According to HISS, oxygen vacancy in amorphous indium–gallium–zinc oxide (In:Ga:Zn atomic ratio 1:3:2) (sample mean, EF at the conduction-band edge, referenced to ½O2) (remark: a learned potential made the glass; not checked against measurements) has a formation plus migration energy for long-range diffusion, from the lowest-energy site, charge state +2 of 5.51 eV.
At the HSE06 level, oxygen vacancy in amorphous indium–gallium–zinc oxide (In:Ga:Zn atomic ratio 1:3:6) (154-atom cell, configuration 8, Fermi energy at the conduction band edge, ½O2 reference) (remark: a learned potential made the glass; not checked against measurements) shows a formation plus migration energy for long-range diffusion, from the lowest-energy site, charge state +2 of 3.66 eV.